Computed values

NiCo$_{3}$Si$_{8}$ (space group Pm$\bar{3}$m, #221) / DFT (PBEsol) / density of states within about 0.4 eV of the Fermi level 0.267 states/eV per atom
Au3Cu5Sn8 (space group P2/m), Ga substituting for Sn (site 3 of 4), 12.5% Ga / r2SCAN meta-GGA / density of states within about 0.4 eV of the Fermi level 0.327 states/eV per atom
GaInTe$_{2}$ (space group Pm, #6), Cd replacing In (CdIn) (site 1 of 3), 8.33% Cd / DFT (PBEsol) / density of states within about 0.4 eV of the Fermi level 0.373 states/eV per atom
cubic perovskite Rh$_{3}$ScB / rSCAN / density of states within about 0.4 eV of the Fermi level 0.522 states/eV per atom
vacancy-ordered double perovskite WRb$_{2}$Cl$_{6}$, neutral vacant Rb site (VRb), 36-atom cell / r2SCAN meta-GGA (remark: doubtful: the average over energy may be far from the value at the Fermi level itself, and can even change the other way) / density of states within about 0.4 eV of the Fermi level 0.757 states/eV per atom
Sn3Si5 (space group P3m1) / DFT-LDA / density of states within about 0.4 eV of the Fermi level 0.167 states/eV per atom
MoTaS$_{3}$Se (space group P3m1, #156), Bi replacing Ta (BiTa), 1 in 4 / rSCAN / density of states within about 0.4 eV of the Fermi level 0.176 states/eV per atom
Al$_{2}$Cr$_{3}$Ti$_{3}$C$_{4}$ (space group P3m1, #156) / DFT (PBE) / density of states within about 0.4 eV of the Fermi level 0.618 states/eV per atom / spin polarisation near the Fermi level 29.42 % / largest spin moment on one atom 1.460 μB
WMo$_{7}$ (space group Im$\bar{3}$m, #229) / TPSS / density of states within about 0.4 eV of the Fermi level 0.626 states/eV per atom
HfZrCN (space group P3m1), Mo substituting for Hf, 1 in 9 / DFT (PBEsol) / density of states within about 0.4 eV of the Fermi level 0.314 states/eV per atom
W$_{2}$ZrHfO$_{8}$ (space group C222, #21) / DFT (PBE) / density of states within about 0.4 eV of the Fermi level 0.429 states/eV per atom / energy of mixing from HfWO4 and ZrWO4 in the I-4m2 structure -5.795 meV/atom
V2ON (space group P4/mmm) / r2SCAN meta-GGA / density of states within about 0.4 eV of the Fermi level 0.963 states/eV per atom / energy of mixing from VO and VN in the Fm-3m structure -15.33 meV/atom
CoNiCu (space group P3m1), neutral Ni vacancy, 27-atom cell / DFT (PBE) / density of states within about 0.4 eV of the Fermi level 1.087 states/eV per atom / spin polarisation near the Fermi level -65.96 % / net spin moment of the cell 19.96 μB / largest spin moment on one atom 1.805 μB
WGeSi (space group I4mm, #107) / AM05 (remark: doubtful: the average over energy may be far from the value at the Fermi level itself, and can even change the other way) / density of states within about 0.4 eV of the Fermi level 0.193 states/eV per atom
MoTaN$_{2}$ (space group P$\bar{6}$m2, #187) / DFT-LDA / density of states within about 0.4 eV of the Fermi level 0.420 states/eV per atom
L12 TaCo3 (space group Pm-3m), Zr substituting for Ta, 1 in 8 / DFT (PBEsol) / density of states within about 0.4 eV of the Fermi level 1.111 states/eV per atom
Al$_{2}$Nb$_{3}$TiC$_{2}$ (space group P3m1, #156) / DFT (PBEsol) / density of states within about 0.4 eV of the Fermi level 0.371 states/eV per atom
pyrite-type PtSb$_{2}$ / r2SCAN+rVV10 / density of states within about 0.4 eV of the Fermi level 0.137 states/eV per atom
NbWS3Se, sheet / DFT-LDA / density of states within about 0.4 eV of the Fermi level 0.434 states/eV per atom
Nb$_{3}$Ta$_{3}$CN$_{5}$ (space group P4mm, #99), Se replacing N (SeN) (site 4 of 5), 10% Se / DFT (PBE) / density of states within about 0.4 eV of the Fermi level 0.412 states/eV per atom
NbVO$_{4}$ (space group P$\bar{4}$2$_{1}$m, #113), neutral vacant vanadium site ($\mathrm{Va_{V}}$), 24-atom cell / DFT (PBEsol) / density of states within about 0.4 eV of the Fermi level 0.273 states/eV per atom / spin polarisation near the Fermi level 78.28 % / net spin moment of the cell 2.999 μB / largest spin moment on one atom 1.215 μB
MoTaSe$_{3}$Te (space group P3m1, #156), I replacing Te (ITe), 1 in 4 / DFT (PBE) / density of states within about 0.4 eV of the Fermi level 0.312 states/eV per atom
TaNb2CN2 (space group C2), B substituting for C, under +2.4% of biaxial strain in the (100) plane (on the ordered crystal's own axes), 1 in 4 / DFT (PBEsol) / density of states within about 0.4 eV of the Fermi level 0.465 states/eV per atom
SnInAg$_{6}$ (space group Pmm2, #25), Mg replacing In (MgIn), 1 in 4 / DFT-LDA / density of states within about 0.4 eV of the Fermi level 0.300 states/eV per atom